{"formula": "bare W(110) surface", "case": "(cyclopentadienyl)tris(dimethylamido)hafnium adsorbed on a full inhibitor layer of 1,3-dimethylimidazol-2-ylidene (bound by IMe → C5H7N2* + ½ H2; 3.4 per nm²), 1.48 nm² periodic slab model", "xc": "transition-state theory on rev-vdW-DF2//r2SCAN+rVV10", "remark": "not checked against measurements; with estimated vibrations", "common logarithm of k_des in s⁻¹ for the molecularly adsorbed species leaving intact at 150 °C": 12.0}
{"formula": "β-phase Si3N4 (0001) facet with areal densities [Cl] = 6.0 nm⁻² and [NH] = 6.0 nm⁻²", "case": "(dimethylamino)trimethylsilane adsorbed, 1.50 nm² periodic slab model", "xc": "transition-state theory on r2SCAN+rVV10", "remark": "not checked against measurements", "common logarithm of k_des in s⁻¹ for the molecularly adsorbed species leaving intact at 150 °C": 12.8}
{"formula": "clean TiN(100)", "case": "tricarbonyl(trimethylenemethane)ruthenium adsorbed on a full inhibitor layer of benzotriazole (bound by benzotriazole → C6H4N3* + ½ H2; 5.0 per nm²), 1.78 nm² periodic slab model", "xc": "transition-state theory on optB88-vdW//r2SCAN+rVV10", "remark": "not checked against measurements; with estimated vibrations", "common logarithm of k_des in s⁻¹ for the molecularly adsorbed species leaving intact at 150 °C": 12.9}
{"formula": "a-HfO2 slab with 6.7 surface OH per nm²", "case": "tricarbonyl(trimethylenemethane)ruthenium adsorbed on a full inhibitor layer of bis(dimethylamino)dimethylsilane (bound by SiMe2(NMe2)2 + H* → SiC4H12N* + C2H7N; 1.7 per nm²), 1.19 nm² periodic slab model", "xc": "transition-state theory on r2SCAN+rVV10", "remark": "not checked against measurements; one patch of a glass that a learned potential made; with estimated vibrations", "common logarithm of k_des in s⁻¹ for the molecularly adsorbed species leaving intact at 150 °C": 12.5}
{"formula": "α-cristobalite SiO2(101) with 4.9 Cl per nm²", "case": "butanethiol adsorbed, 1.63 nm² cell", "xc": "transition-state theory on HSE06-D3(BJ)//r2SCAN+rVV10", "remark": "not checked against measurements", "common logarithm of k_des in s⁻¹ for the molecularly adsorbed species leaving intact at 150 °C": 12.5}
{"formula": "a-Al2O3 slab with 7.2 surface OH per nm²", "case": "MoCl5 adsorbed on a full inhibitor layer of butanoic acid (bound by nPrCOOH + OH* → C4H7O2* + H2O; 4.5 per nm²), 1.11 nm² periodic slab model", "xc": "transition-state theory on r2SCAN+rVV10", "remark": "not checked against measurements; one patch of a glass that a learned potential made; the slab has a lower form; with estimated vibrations", "common logarithm of k_des in s⁻¹ for the molecularly adsorbed species leaving intact at 250 °C": 12.5}
{"formula": "bare Mo(110) surface", "case": "Mo(CO)6 adsorbed on a full inhibitor layer of aniline (bound by aniline → C6H6N* + ½ H2; 2.6 per nm²), 1.54 nm² periodic slab model", "xc": "transition-state theory on rev-vdW-DF2//r2SCAN+rVV10", "remark": "not checked against measurements; with estimated vibrations", "common logarithm of k_des in s⁻¹ for the molecularly adsorbed species leaving intact at 150 °C": 12.7}
{"formula": "H-passivated Si(100)-2×1 with each dimer atom bonded to one H", "case": "(cyclopentadienyl)trimethoxohafnium adsorbed, 1.18 nm² periodic slab model", "xc": "transition-state theory on ωB97M-V//r2SCAN+rVV10", "remark": "not checked against measurements", "common logarithm of k_des in s⁻¹ for the molecularly adsorbed species leaving intact at 150 °C": 12.6}
{"formula": "bare Co(0001) surface", "case": "bis(ethylcyclopentadienyl)ruthenium adsorbed on a full inhibitor layer of acetic acid (bound by AcOH → C2H3O2* + ½ H2; 6.8 per nm²), 1.47 nm² periodic slab model", "xc": "transition-state theory on rev-vdW-DF2//r2SCAN+rVV10", "remark": "not checked against measurements; with estimated vibrations", "common logarithm of k_des in s⁻¹ for the molecularly adsorbed species leaving intact at 150 °C": 12.7}
{"formula": "AlN(0001), with NH2 on three in four of the top Al atoms and NH3 on the rest", "case": "tetrakis(dimethylamido)hafnium adsorbed, 1.00 nm² cell", "xc": "transition-state theory on ωB97M-V//r2SCAN+rVV10", "remark": "not checked against measurements; the polar slab has an unscreened field", "common logarithm of k_des in s⁻¹ for the molecularly adsorbed species leaving intact at 150 °C": 10.6, "common logarithm of k_des in s⁻¹ for the molecularly adsorbed species leaving intact at 250 °C": 12.4}
{"formula": "a-Ta2O5 slab with 4.7 surface OH per nm²", "case": "tricarbonyl(trimethylenemethane)ruthenium adsorbed on a full inhibitor layer of aniline (bound by aniline + OH* → C6H6N* + H2O; 3.9 per nm²), 1.27 nm² periodic slab model", "xc": "transition-state theory on r2SCAN+rVV10", "remark": "not checked against measurements; one patch of a glass that a learned potential made; the slab has a lower form; with estimated vibrations", "common logarithm of k_des in s⁻¹ for the molecularly adsorbed species leaving intact at 150 °C": 12.1}
{"formula": "bare Cu(111) surface", "case": "tetrakis(dimethylamido)hafnium adsorbed on a full inhibitor layer of 1-octanethiol (bound by OctSH → C8H17S* + ½ H2; 6.1 per nm²), less one molecule per cell,, 1.48 nm² periodic slab model", "xc": "transition-state theory on optB88-vdW//r2SCAN+rVV10", "remark": "not checked against measurements; with estimated vibrations", "common logarithm of k_des in s⁻¹ for the molecularly adsorbed species leaving intact at 150 °C": 10.6, "common logarithm of k_des in s⁻¹ for the molecularly adsorbed species leaving intact at 250 °C": 12.3}
{"formula": "bare Ru(0001) surface", "case": "(2,4-dimethylpentadienyl)(ethylcyclopentadienyl)ruthenium adsorbed on a full inhibitor layer of bis(dimethylamino)dimethylsilane (bound by SiMe2(NMe2)2 → SiC6H17N2* + ½ H2; 1.9 per nm²), 1.57 nm² periodic slab model", "xc": "transition-state theory on rev-vdW-DF2//r2SCAN+rVV10", "remark": "not checked against measurements; with estimated vibrations", "common logarithm of k_des in s⁻¹ for the molecularly adsorbed species leaving intact at 150 °C": 12.2}
{"formula": "hydroxylated monoclinic ZrO2(-111), with 4.5 bridging OH per nm²", "case": "H2 adsorbed on a full inhibitor layer of aniline (bound by aniline + OH* → C6H6N* + H2O; 2.3 per nm²), 1.33 nm² cell", "xc": "transition-state theory on r2SCAN+rVV10", "remark": "this method missed its lab check on layers' densities and losses", "common logarithm of k_des in s⁻¹ for the molecularly adsorbed species leaving intact at 350 °C": 13.1, "common logarithm of k_des in s⁻¹ for the molecularly adsorbed species leaving intact at 450 °C": 13.0}
{"formula": "bare Ir(111) surface", "case": "full inhibitor layer of aniline (bound by aniline → aniline*), 1.59 nm² supercell, coverage of 1.3 molecules/nm²", "xc": "transition-state theory on r2SCAN+rVV10", "remark": "this method missed its lab check on layers' densities and losses; one more molecule would fit", "common logarithm of k_des in s⁻¹ for the molecularly adsorbed species leaving intact at 150 °C": -8.1, "common logarithm of k_des in s⁻¹ for the molecularly adsorbed species leaving intact at 250 °C": -2.6, "common logarithm of k_des in s⁻¹ for the molecularly adsorbed species leaving intact at 350 °C": 1.1, "common logarithm of k_des in s⁻¹ for the molecularly adsorbed species leaving intact at 450 °C": 3.7}